* LuCa$_{2}$SbO$_{6}$ in R$\bar{3}$, No. 148: HSE06 calculated largest eigenvalue gap in the neighborhood of the Fermi level 5.570 eV, calculated energy of the lowest unoccupied state relative to the highest occupied state 5.570 eV
* copper cobalt tin selenide (Cu$_{2}$CoSnSe$_{4}$) in I$\bar{4}$2m, No. 121, mercury-for-copper substitution (HgCu), 1 of 8 replaced: HSE06 calculated largest eigenvalue gap in the neighborhood of the Fermi level 0.826 eV, calculated energy of the lowest unoccupied state relative to the highest occupied state 0.000 eV